compound & space group & system & theory & remark & result \\
\hline
AlCl₃ & C2/m & 2D sheet, 1L & PBE+D3(BJ) & - & CBM effective mass 1.46 m_e \\
orthorhombic SrPb & #63 & - & DFT (PBE) & - & theoretical bandgap 0.00 eV \\
cotunnite-type SrH$_2$ & - & (001) face, 7.2 Å film & HSE06@PBE & - & E$_{vac}$ − E$_{CBM}$ 1.13 eV \\
rhombohedral Li$_2$Sc$_2$Te$_3$Se & #160 & - & DFT (PBEsol) & - & theoretical bandgap 1.02 eV \\
hexagonal LaCu$_2$ & #191 & (11$\bar{2}$0) face, 10.7 Å film & DFT (PBEsol) & - & DOS within ~0.2 eV of E$_F$ 0.803 states/eV per atom \\
PdNiGe & P4/nmm & (001) surface, 18.6 Å film & DFT (PBEsol) & - & average distance from each atom to its closest neighbor 2.405 Å; film thickness (nucleus to nucleus) 16.50 Å; separation of the closest pair of atoms 2.351 Å \\
trigonal In$_3$GaSe$_3$S & #156 & - & r2SCAN+D3(BJ) & - & lattice parameter a 3.914 Å; unit-cell edge length c 16.62 Å \\
orthorhombic Zr$_6$CN$_5$ & #65 & (010) face, 20.6 Å film & DFT (PBEsol) & - & work function φ 2.38 eV \\
In4AlGa3N8 & Pm & - & r2SCAN+rVV10 & doubtful: it includes the strain energy of another functional's geometry & excess enthalpy over a mechanical mixture of Pm InGaN$_2$ and Pm InAlN$_2$ -3.607 meV per atom \\
KBiS$_2$ & - & film with its surfaces parallel to the (11$\bar{2}$0) planes, about 10 Å thick, with Na for the outermost K & DFT-LDA & - & E$_{vac}$ − E$_{CBM}$ 3.98 eV \\
orthorhombic ordered AlP$_{0.25}$As$_{0.75}$ & #38 & neutral vacancy on the As sublattice (site 2 of 2), 32-atom cell, from the pure elements & DFT-LDA & doubtful: it includes the strain energy of another functional's geometry & formation enthalpy 4.27 eV \\
SbAsO$_4$ & - & substitutional Cl impurity at the O site (site 3 of 3) in a sheet, 1 in 16 & PBEsol+D3 & doubtful & VBM depth below vacuum 5.25 eV \\
NiCu2 & Immm & (001) surface, 11.2 Å film & WC & - & work function φ 4.48 eV \\
tetragonal NaHF$_2$ & #140 & - & RPBE & - & theoretical max. energy gap near E$_F$ 7.590 eV; theoretical electronic gap between occupied and empty levels 7.590 eV \\
monoclinic ordered Mg$_{0.5}$Zn$_{0.5}$O & #12 & (010) face, 6.0 Å film & HSE06 hybrid DFT & - & VBM depth below vacuum 5.73 eV \\
Mg2Zr3O8 & P63mc & Bi substituting for Zr, 1 in 6 & DFT (PBE) & doubtful & net spin magnetic moment per cell 0.124 μ_B; maximum site-projected spin moment 0.023 μ_B \\
NiAu & C2/m & (001) surface, 8.6 Å film & DFT (PBEsol) & - & work function φ 5.29 eV \\
rhombohedral Cs$_2$O & #166 & (11$\bar{2}$0) face, 8.5 Å film & PBE+D3(BJ) & - & VBM depth below vacuum 2.05 eV \\
Bi₂SSb₂SeTe₄ & - & nanosheet & AM05 & doubtful & E$_{vac}$ − E$_{CBM}$ 4.98 eV \\
hexagonal NbSi$_2$ & - & (0001) face, 8.8 Å film & DFT (PBEsol) & - & DOS within ~0.2 eV of E$_F$ 0.766 states/eV per atom \\
trigonal Ga$_2$Al$_4$PAs$_5$ & #156 & substitutional Be impurity at the Al site (site 1 of 4), 25% Be & DFT (PBEsol) & - & lattice parameter a 3.932 Å; unit-cell edge length c 19.14 Å; average nearest-neighbor distance at the 4-coordinate dopant site 2.299 Å; ΔV/V (per-atom volumes) -4.721 % \\
orthorhombic Ru$_2$NiAl$_3$ & #65 & (010) face, 12.3 Å film & DFT (PBEsol) & - & surface energy per unit area 2.49 J/m2 \\
Al6PAs4Sb & P3m1 & neutral As vacancy (site 3 of 4), 48-atom cell & LAK & doubtful: the moment doesn't fit the electron count, so bands are partly filled on this k-mesh & net spin magnetic moment per cell 0.778 μ_B; maximum site-projected spin moment 0.049 μ_B \\
monoclinic Co$_5$Ni & #10 & (001) face, 6.0 Å film & DFT (PBEsol) & - & work function φ 5.21 eV \\
SnGe7 & Amm2 & neutral Ge vacancy (site 2 of 5), 32-atom cell & DFT (PBEsol) & - & DOS within ~0.4 eV of E$_F$ 0.191 states/eV per atom \\
hexagonal ordered W$_{0.5}$Mo$_{0.5}$N & #194 & (11$\bar{2}$0) face, 4.3 Å film & DFT (PBE) & - & DOS within ~0.2 eV of E$_F$ 0.546 states/eV per atom \\
W3MoSe4Te4 & Pm & Cl substituting for Te (site 3 of 4), 1 in 8 & r2SCAN+rVV10 & - & substitution energy -0.83 eV \\
ZrFePdSi2 & I-4m2 & - & DFT (PBE) & - & V/N 14.8 Å³ per atom \\
SrS & - & (001) film, about 12 Å thick, with Mg for the outermost Sr & DFT (PBE) & - & E$_{vac}$ − E$_{CBM}$ 4.26 eV \\
orthorhombic Ag$_2$GeS$_3$ & #36 & (010) face, 10.6 Å film & PET-MAD-S 1.6+D3(BJ) (machine-learned potential) & - & surface energy per unit area 0.43 J/m2 \\
NaInOS & Pmm2 & neutral O vacancy, 32-atom cell & HSE06@PBE & - & theoretical max. energy gap near E$_F$ 1.456 eV; theoretical electronic gap between occupied and empty levels 1.456 eV \\
γ-CuBr & #216 & (110) face, 10.1 Å film & DFT-LDA & - & surface energy per unit area 0.18 J/m2 \\